Calculated properties

1. clean Si(001)-2×1, strained by +1.5% in its plane, reaction Al (adatom) + Si (top layer) → Al (top layer) + Si (adatom) (an adatom's exchange into the top layer), 2.44 nm² cell: HSE06-D3(BJ)//r2SCAN+rVV10 (remark: not checked against measurements; a bare dimer is flat rather than buckled in some state; a higher saddle may lie on the way; its electronic state is in doubt; on this stretched face a flat dimer may be lower) activation barrier 1.04 eV, activation energy of the reverse reaction 0.77 eV
2. clean Si0.25Ge0.75(001)-2×1, reaction AsH3(g) → AsH2* + H* (dissociative adsorption) at the two atoms of one dimer (bare Si and bare Si), 2.51 nm² cell: HSE06-D3(BJ)//r2SCAN+rVV10 (remark: r2SCAN+rVV10 missed its lab check on barriers; one random arrangement of the alloy) surface reaction barrier from the adsorbed reactant, E_act 0.70 eV, transition state energy with respect to the isolated reactants -0.48 eV, activation energy of the reverse reaction 2.04 eV
3. H-terminated Si(110) with one H per top-layer Si atom, etch step (*Si)(*SiH)SiF2 + H2O(g) → (*Si)SiF2(OH) + *SiH2 (H2O breaking the Si-Si chain bond; once the site has reacted with 1 HF), lateral cell area of 1.25 nm²: HSE06-D3(BJ)//r2SCAN+rVV10 (remark: r2SCAN+rVV10 missed its lab check on barriers) forward activation barrier starting from the adsorbed reactant 1.38 eV, TS energy relative to separated reactants 1.19 eV, activation energy of the reverse reaction 1.24 eV
4. a-Si₃N₄ with 4.3 NH₂ and 4.3 NH groups per nm² after chemisorption of Mo(cht)(CO)₃ as Mo(cht)(CO)₂* with loss of CO, reaction Mo(cht)(CO)2* + H2 → Mo(cht)(CO)(H2)* + CO, lateral cell area: 1.16 nm²: optB88-vdW//r2SCAN+rVV10 (remark: not checked against measurements; its edge-sharing tetrahedra may be unusually reactive; one patch of a glass that a learned potential made; the slab has a lower form) E_TS − E_IS, with the adsorbed state as initial state (IS) 2.01 eV, TS energy relative to separated reactants 1.91 eV, reaction energy from the separated reactants to the adsorbed products 1.34 eV, ΔE, separated reactants → separated products 1.56 eV, energy of desorption of the volatile product 0.22 eV